Q: What does DFT (r2SCAN) give for CaHf$_2$TiN$_4$ (Imma, orthorhombic)?
A: The Bader volume averaged over Ca sites is 10.2 Å³, the Bader volume averaged over Hf sites is 10.7 Å³, the Bader volume averaged over Ti sites is 9.3 Å³ and the Bader volume averaged over N sites is 13.1 Å³.

Task: estimate the DFT (r2SCAN) result for VRh6Ga (P4/mmm).
Answer: imaginary part of the interband dielectric function at 3 eV 19 and imaginary part of the interband dielectric function at 5 eV 6.2

Q: What does DFT (r2SCAN) give for Sc$_5$Cu (C2/m, monoclinic)?
A: The volume dependence of the magnetic moment, ∂ln m/∂ln V is 0.90 and the B is 60.7 GPa.

Task: estimate the DFT (r2SCAN) result for TiNiAs$_2$ (Pnma, orthorhombic).
Answer: PDOS(E$_F$) of titanium 3d orbitals per eV per atom of Ti 0.88, PDOS(E$_F$) of nickel 3d orbitals per eV per atom of Ni 0.50, PDOS(E$_F$) of arsenic 4s orbitals per eV per atom of As 0.019 and PDOS(E$_F$) of arsenic 4p orbitals per eV per atom of As 0.23

Q: What does DFT (r2SCAN) give for HfRhPtAu (I-4m2)?
A: The plasma frequency is 4.78 eV, the root mean square (RMS) electron velocity on the Fermi surface is 6.20 ×10⁵ m/s, the interconnect figure of merit ρλ is 14.2 ×10⁻¹⁶ Ω m², the minimum plasma frequency is 4.33 eV, the largest principal plasma frequency is 5.58 eV and the product of resistivity and electron mean free path along the most favourable axis is 10.9 ×10⁻¹⁶ Ω m².

Task: estimate the DFT (r2SCAN) result for Tl$_4$InF$_5$ (I4, tetragonal).
Answer: Bader volume averaged over Tl sites 28.2 Å³, Bader volume averaged over In sites 21.5 Å³ and Bader volume averaged over F sites 14.2 Å³

Q: What does DFT (r2SCAN) give for Ti$_4$Mo$_2$C$_3$Sb$_3$ (C2/c, monoclinic)?
A: The N(E$_F$) including spin-orbit coupling is 0.45 per eV per atom.

Task: estimate the r2SCAN+rVV10 result for Rb$_2$KRhCl$_6$ (P-3m1, trigonal).
Answer: shear modulus G 7.6 GPa, modulus of elasticity 18.8 GPa, Poisson's ratio 0.23, D$_{calc}$ 2.78 g/cm^3, B 11.5 GPa and Ranganathan–Ostoja-Starzewski anisotropy index 0.96

Task: estimate the DFT (r2SCAN) result for Zr6GaP2 (P-62m).
Answer: reflectivity at 450 nm 41 %, reflectivity at 550 nm 59 %, reflectivity at 633 nm 64 % and reflectivity at 650 nm 64 %

Task: estimate the hybrid DFT (HSE06) result for Am$_6$ReO$_{12}$ (R-3, rhombohedral).
Answer: calculated smallest direct gap 0.82 eV

Task: estimate the hybrid DFT (HSE06) result for Au$_2$PdSn (F-43m, cubic).
Answer: calculated band gap E$_g$ 0.00 eV

Q: What does DFT (r2SCAN) give for HfZr$_2$Ni (Cmcm, orthorhombic)?
A: The imaginary part of the interband dielectric function at 0.5 eV is 66, the imaginary part of the interband dielectric function at 0.75 eV is 56, the imaginary part of the interband dielectric function at 1 eV is 48, the imaginary part of the interband dielectric function at 1.25 eV is 43, the imaginary part of the interband dielectric function at 1.5 eV is 36 and the imaginary part of the interband dielectric function at 2 eV is 23.

Q: What does DFT (r2SCAN) give for Li$_3$FeN$_2$ (Ibam, orthorhombic)?
A: The ratio of bulk modulus to shear modulus is 1.24, the longitudinal wave speed c$_L$ is 7.84 km/s, the transverse elastic wave velocity v$_t$ is 4.89 km/s, the average sound velocity is 5.39 km/s, the Debye characteristic temperature is 766 K and the minimum lattice contribution to the thermal conductivity is 2.2 W m⁻¹ K⁻¹.

Task: estimate the r2SCAN+rVV10 result for Ba2SiS (Cmcm).
Answer: unscreened plasma energy of the conduction electrons 1.61 eV, lowest of the three principal unscreened plasma energies 0.57 eV, lowest plasmon energy 10.87 eV, total solar absorptance of an opaque surface 71 %, T$_{vis}$ of a 10 nm film 56 % and spectral extent of optical hyperbolicity 0.20 eV

Task: estimate the DFT (r2SCAN) result for LaMn$_6$Ga$_2$Sn$_4$ (P6/mmm, hexagonal).
Answer: calculated SOC-corrected band gap 0.00 eV

Q: What does DFT (r2SCAN) give for cerium silver selenide (CeAg8Se6) (No. 148)?
A: The Bader volume averaged over Ag sites is 19.3 Å³, the Bader volume averaged over Ce sites is 19.6 Å³ and the Bader volume averaged over Se sites is 29.4 Å³.

Task: estimate the DFT (r2SCAN) result for NaCuHfS$_3$ (P2$_1$/m, monoclinic).
Answer: nearest-neighbour Cu–S distance 2.28 Å, nearest-neighbour Hf–S distance 2.49 Å and nearest-neighbour Na–S distance 2.90 Å

Q: What does r2SCAN+U give for NaBaFeAmO$_6$ (F-43m, cubic)?
A: The nearest-neighbour Fe–O distance is 2.00 Å, the nearest-neighbour Am–O distance is 2.08 Å, the nearest-neighbour Ba–O distance is 2.88 Å and the nearest-neighbour Na–O distance is 2.88 Å.

Q: What does DFT (r2SCAN) give for Sr$_2$Cu$_6$Ge$_2$P$_3$ (I4/mmm, tetragonal)?
A: The electric field gradient V$_{zz}$ at Sr is 1.00 ×10²¹ V/m², the quadrupole asymmetry parameter for strontium is 0.00, the modulus of the strontium nuclear quadrupole coupling e²Qq/h is 7.36 MHz, the frequency of the uppermost Sr NQR line is 1.23 MHz, the electric field gradient V$_{zz}$ at Ge is 11.1 ×10²¹ V/m² and the quadrupole asymmetry parameter for germanium is 0.00.

Task: estimate the r2SCAN+rVV10 result for Na$_3$Tb$_2$ScTe$_6$ (C2/m, monoclinic) (remark: 4f levels left out).
Answer: calculated band gap E$_g$ 1.23 eV

Task: estimate the r2SCAN+U+rVV10 result for NaTiSnCl$_6$ (C2/c, monoclinic).
Answer: hole eff. mass (b direction) 7.5 m_e, hole effective mass along a direction 27° from [10−1] 13 m_e and hole effective mass along a direction 4° from [101] 32 m_e

Q: What does DFT (r2SCAN) give for C15 LaIr$_2$?
A: The shear modulus G is 68.1 GPa, the modulus of elasticity is 182 GPa, the Poisson's ratio is 0.34, the D$_{calc}$ is 15.2 g/cm^3, the B is 187 GPa and the Ranganathan–Ostoja-Starzewski anisotropy index is 0.23.

Q: What does DFT (r2SCAN) give for Fe$_2$NiIr (Pmmm, orthorhombic)?
A: The unscreened plasma energy of the conduction electrons is 3.69 eV, the lowest of the three principal unscreened plasma energies is 2.40 eV, the total solar absorptance of an opaque surface is 37 %, the T$_{vis}$ of a 10 nm film is 9 %, the spectral extent of optical hyperbolicity is 0.00 eV and the mean imaginary dielectric constant ε₂ due to interband transitions at wavelengths of 800 to 2500 nm is 38.

Task: estimate the r2SCAN+rVV10 result for PdTeI$_6$ (C2/m, monoclinic).
Answer: nearest-neighbour Pd–I distance 2.65 Å and nearest-neighbour Te–I distance 2.93 Å